- LiBaBi (P63/mmc), (11-20) surface, 5.0 Å film: PBEsol ionization potential (IP) 2.77 eV
- KInTe₂(100) (I4/mcm), 4.3 Å film: PBEsol+D3 ionization potential (IP) 5.35 eV
- BiRhBr₆ (C2), nanosheet, 3 layers: r2SCAN+D3(BJ) ionization potential (IP) 6.51 eV
- Ag₂SnSe₂Te(010) (Cmc2₁), 3.8 Å film: PBEsol ionization potential (IP) 4.99 eV